{"formula": "Cd2SSe3Sn", "sg": "#8", "xc": "PBEsol", "cell volume per atom [Å3/atom]": 28.0}